Calculated properties

Calculations on the gas-phase reaction [WCl5]2 → 2 WCl5 with a collision-limit estimate on ωB97M-V//PBE0-D3(BJ) (remark: not checked against measurements; a ground state's spin is unsure; spin-orbit coupling is treated only roughly) yield a log10 of an upper bound on the high-pressure rate constant in s⁻¹ at 200 °C of 11.7 and a log10 of an upper bound on the high-pressure rate constant in s⁻¹ at 300 °C of 13.0. With DFT-r2SCAN, we obtain for scandium-doped wurtzite AlN (50% of cation sites) ((0001) epitaxial film, -3% biaxial strain, alloy modeled by one Al24Sc24N48 SQS, polarization reversal of 48 formula units along the lowest path found without constraints) (remark: not checked against measurements) a transition-state energy for polarization switching, relative to the initial polar state of 62.8 meV per formula unit. With optB88-vdW//r²SCAN+rVV10, we obtain for the reaction HfCp(NMe2)3 → Hf(C5H5)(NMe2)2* + NMe2* (HfCp(NMe2)3 = (cyclopentadienyl)tris(dimethylamido)hafnium) on clean Mo(110) (1.12 nm² supercell) (remark: r2SCAN+rVV10 missed its lab check on barriers; crowded by its periodic images) a transition-state energy relative to the adsorbed state of 0.63 eV and a transition-state energy referenced to the reactants at infinite separation of -2.26 eV. Calculations on bis(cyclopentadienyl)dihydridomolybdenum adsorbed on a full inhibitor layer of (dimethylamino)trimethylsilane (bound by SiMe3(NMe2) + H* → SiC3H9* + C2H7N; 2.8 per nm²) on amorphous SiO2 with 4.1 OH per 100 Å² of surface (1.45 nm² supercell) with HSE06-D3(BJ)//r²SCAN+rVV10 (remark: not checked against measurements; one patch of a glass that a learned potential made; the slab has a lower form) yield an energy of molecular adsorption, with negative values meaning bound of -0.64 eV.